Q: What does DD-RSH-CAM give for a Cr-on-Li substitution (Cr(Li)) in Li8PbO6 (octalithium plumbate) in No. 148 (remark: further charges may be stable)?
A: The (-1/+1) transition level above the valence band is 4.24 eV, the (-1/+1) transition level below the conduction band is 1.62 eV, the (-3/-1) transition level above the valence band is 5.09 eV and the (-3/-1) transition level below the conduction band is 0.77 eV.

Task: estimate the r2SCAN with HSE06 band edges result for Cr on Cu's site in SrCu2GeS4 in P3221.
Answer: no-phonon line energy for electron trapping by the defect in charge state +1 1.35 eV, relaxation energy for electron capture in charge state +1 0.25 eV, average phonon energy for electron capture in charge state +1 28 meV, lower bound to the Huang-Rhys S factor for electron capture at a centre in charge state +1 8.8, configuration-coordinate crossing-point barrier for electron capture by the +1 charge state 1.24 eV and Eem (radiative e⁻ capture, initial charge +1) 1.11 eV

Q: What does r2SCAN+rVV10 give for a (11-1) slab of C8H8Br2CoN2S2 in No. 15 (H termination above H and C, from the bulk band edges)?
A: The ionization energy is 5.8 eV.

Task: estimate the r2SCAN with HSE06 band edges result for a Ho-on-Tb substitution (Ho(Tb)) in Tb2Ti2O5S2 in No. 139 (in the growth environment that most promotes this defect).
Answer: defect formation energy at mid-gap 0.05 eV